| Formula | Functional | Remark | Result |
|---|---|---|---|
| film of Zr₃Ta on ZrO₂ | r2SCAN meta-GGA | a learned potential made the glass | separated-electrode WF 3.483 eV; unrelaxed work of separation 4.166 J/m² |
| film of crystalline W₃YN₄ on HfSiO₄, interfacial oxygen 2 nm⁻² | r2SCAN meta-GGA | a learned potential made the glass | separated-electrode WF 4.438 eV; unrelaxed work of separation 1.497 J/m² |
| crystalline Zr on amorphous HfSiO4 with 2 O/nm² between them | r2SCAN meta-GGA | a learned potential made the glass | separated-electrode WF 3.655 eV; unrelaxed work of separation 2.635 J/m² |
| largely disordered Ca3Mo on amorphous HfO2 with 7 O/nm² between them | r2SCAN meta-GGA | a learned potential made the glass | separated-electrode WF 2.887 eV |
| W3Hf on amorphous HfO2 | r2SCAN meta-GGA | a learned potential made the glass | separated-electrode WF 3.724 eV; unrelaxed work of separation 3.486 J/m² |
| film of crystalline W₃HfN₄ on ZrO₂ | r2SCAN meta-GGA | a learned potential made the glass | separated-electrode WF 4.451 eV; unrelaxed work of separation 1.677 J/m² |
| film of largely disordered NbY on Al₂O₃, interfacial oxygen 4.5 nm⁻² | r2SCAN meta-GGA | a learned potential made the glass | separated-electrode WF 3.090 eV |
| film of crystalline W₃Os on HfO₂, interfacial oxygen 2 nm⁻² | r2SCAN meta-GGA | a learned potential made the glass | separated-electrode WF 5.080 eV; unrelaxed work of separation 3.530 J/m² |
| largely disordered NiSc on amorphous ZrO2 | r2SCAN meta-GGA | a learned potential made the glass | separated-electrode WF 3.129 eV; unrelaxed work of separation 4.479 J/m² |
| film of Mn₃Ni on ZrO₂ | r2SCAN meta-GGA | a learned potential made the glass | separated-electrode WF 4.376 eV; unrelaxed work of separation 2.586 J/m² |
| film of crystalline Ti₃AlC₄ on ZrO₂ | r2SCAN meta-GGA | a learned potential made the glass | separated-electrode WF 4.378 eV; unrelaxed work of separation 4.030 J/m² |
| film of crystalline ZrC on Al₂O₃, interfacial oxygen 4.5 nm⁻² | r2SCAN meta-GGA | a learned potential made the glass | separated-electrode WF 4.492 eV |
| film of crystalline IrTa on Al₂O₃, interfacial oxygen 7 nm⁻² | r2SCAN meta-GGA | a learned potential made the glass | separated-electrode WF 5.223 eV; unrelaxed work of separation 2.333 J/m² |
| film of crystalline MoTa on ZrO₂, interfacial oxygen 2 nm⁻² | r2SCAN meta-GGA | a learned potential made the glass | separated-electrode WF 4.843 eV; unrelaxed work of separation 3.290 J/m² |
| film of NiY on Al₂O₃ | r2SCAN meta-GGA | a learned potential made the glass | separated-electrode WF 2.910 eV; unrelaxed work of separation 2.709 J/m² |
| film of VW on ZrO₂ | r2SCAN meta-GGA | a learned potential made the glass | separated-electrode WF 4.012 eV; unrelaxed work of separation 3.537 J/m² |
| WZn on amorphous Al2O3 | r2SCAN meta-GGA | a learned potential made the glass | separated-electrode WF 4.055 eV; unrelaxed work of separation 1.129 J/m² |
| film of crystalline Tc on ZrO₂, interfacial oxygen 2 nm⁻² | r2SCAN meta-GGA | a learned potential made the glass | separated-electrode WF 5.132 eV; unrelaxed work of separation 2.608 J/m² |
| film of crystalline Ir₃Al on HfSiO₄, interfacial oxygen 4.5 nm⁻² | r2SCAN meta-GGA | a learned potential made the glass | separated-electrode WF 5.214 eV; unrelaxed work of separation 1.656 J/m² |
| film of Ta₃Nb on Al₂O₃ | r2SCAN meta-GGA | a learned potential made the glass | separated-electrode WF 3.832 eV; unrelaxed work of separation 3.023 J/m² |
| film of crystalline W₃Hf on ZrO₂, interfacial oxygen 7 nm⁻² | r2SCAN meta-GGA | a learned potential made the glass | separated-electrode WF 4.483 eV; unrelaxed work of separation 2.702 J/m² |
| film of Zn on Al₂O₃ | r2SCAN meta-GGA | a learned potential made the glass | separated-electrode WF 4.152 eV; unrelaxed work of separation 0.793 J/m² |
| film of crystalline ZrC on ZrO₂ | r2SCAN meta-GGA | a learned potential made the glass | separated-electrode WF 3.785 eV; unrelaxed work of separation 2.046 J/m² |
| film of crystalline MoNi on HfO₂, interfacial oxygen 7 nm⁻² | r2SCAN meta-GGA | a learned potential made the glass | separated-electrode WF 5.553 eV; unrelaxed work of separation 2.730 J/m² |
| crystalline NiW on amorphous HfSiO4 with 7 O/nm² between them | r2SCAN meta-GGA | a learned potential made the glass | separated-electrode WF 5.404 eV; unrelaxed work of separation 1.174 J/m² |
| film of largely disordered LaZr on Al₂O₃, interfacial oxygen 4.5 nm⁻² | r2SCAN meta-GGA | a learned potential made the glass | separated-electrode WF 2.724 eV |
| film of crystalline AlW on Al₂O₃, interfacial oxygen 4.5 nm⁻² | r2SCAN meta-GGA | a learned potential made the glass | separated-electrode WF 4.644 eV; unrelaxed work of separation 2.305 J/m² |
| film of crystalline TaC on Al₂O₃ | r2SCAN meta-GGA | a learned potential made the glass | separated-electrode WF 3.577 eV; unrelaxed work of separation 1.140 J/m² |
| crystalline Nb3VC4 on amorphous Al2O3 with 4.5 O/nm² between them | r2SCAN meta-GGA | a learned potential made the glass | separated-electrode WF 4.923 eV |
| CaTa on amorphous ZrO2 | r2SCAN meta-GGA | a learned potential made the glass | separated-electrode WF 2.958 eV; unrelaxed work of separation 3.419 J/m² |
| film of crystalline Ni₃Al on HfO₂ | r2SCAN meta-GGA | a learned potential made the glass | separated-electrode WF 4.734 eV; unrelaxed work of separation 1.651 J/m² |
| film of W₃Ni on Al₂O₃ | r2SCAN meta-GGA | a learned potential made the glass | separated-electrode WF 4.316 eV; unrelaxed work of separation 2.267 J/m² |